First-principles data

formula	space group	case	theory	remark	energy of substitution [eV]
orthorhombic ZnRb2Te2	Ibam, No. 72	As-for-Te substitution (As_Te), 1/12 substitution	PBEsol+D3	doubtful: it includes the strain energy of another functional's geometry	1.88
cubic trimanganese silicide (Mn3Si)	Fm-3m, No. 225	Li-for-Si substitution (Li_Si), 1/8 substitution	PET-OMat-S (machine-learned potential)	-	2.65
Cs2GeSe4	C2/m	Rb substituting for Cs (site 2 of 2), 1 in 12	r²SCAN+rVV10+SOC	doubtful: it includes the strain energy of another functional's geometry	0.21
tetragonal Mo3WTa	I4mm, No. 107	Zr-for-W substitution (Zr_W), 1/5 substitution	PET-OMAD-S (machine-learned potential)	-	-0.06
A15 Mo3Sn	Pm-3n	Hf substituting for Mo, 1 in 24	HSE06	-	-0.69
wolframite InTaO4	P2/c	Mo substituting for Ta, 1 in 4	r²SCAN+D3(BJ)	doubtful: it includes the strain energy of another functional's geometry	4.18
orthorhombic Si4C	Imm2, No. 44	As-for-Si substitution (As_Si) (site 2 of 5), 1/40 substitution	r²SCAN+SOC	doubtful: it includes the strain energy of another functional's geometry	1.35
rhombohedral TlKCl2	R3m, No. 160	Ba-for-K substitution (Ba_K), 1/7 substitution	LDA	doubtful: it includes the strain energy of another functional's geometry	-0.51
Ti3SiC	Cmcm	Zr substituting for Ti (14-fold site), 1 in 18	GGA-PBEsol	-	0.30
monoclinic LaCa4B3O10	Cm, No. 8	S-for-O substitution (S_O) (site 2 of 6), 1/20 substitution	PBEsol+D3(BJ)	doubtful: it includes the strain energy of another functional's geometry	3.86
rhombohedral magnesium telluride (MgTe)	R-3m, No. 166	Bi-for-Te substitution (Bi_Te), 1/14 substitution	r²SCAN+D4	doubtful: it includes the strain energy of another functional's geometry	2.55
cubic RuTiSr2O6	Fm-3m, No. 225	La-for-Sr substitution (La_Sr), 1/8 substitution	PET-OMat-S (machine-learned potential)	-	-1.70
trigonal Hf4S4SeTe3	P3m1, No. 156	Y-for-Hf substitution (Y_Hf) (next to 3 S and 3 Se), 1/12 substitution	PET-MAD-S 1.6 (machine-learned potential)	doubtful: it includes the strain energy of another functional's geometry	-0.43
tetragonal ZnLa2BaO5	I4/mcm, No. 140	Pb-for-Ba substitution (Pb_Ba), 1/4 substitution	PBEsol+D3	doubtful: it includes the strain energy of another functional's geometry	4.32
trigonal Pt3S2Se2Te2	P3m1, No. 156	N-for-S substitution (N_S) (site 2 of 2), 1/8 substitution	HSE06+D3(BJ)	doubtful: it includes the strain energy of another functional's geometry	3.75
orthorhombic Al6PAs5	C222, No. 21	Sn-for-As substitution (Sn_As) (site 1 of 3), 1/10 substitution	r²SCAN	-	2.78